{"compound": "InGaZnO4 (amorphous, low density, 4.75 g/cm³)", "system": "Zn atom (bonded to 4 O at 1.91 to 2.09 Å), quenched structure 2, no defects", "method": "r2SCAN with semicore states", "remark": "such values missed their lab check; a learned potential made the glass", "electric quadrupole interaction constant C_Q(⁶⁷Zn) [MHz]": 14.0}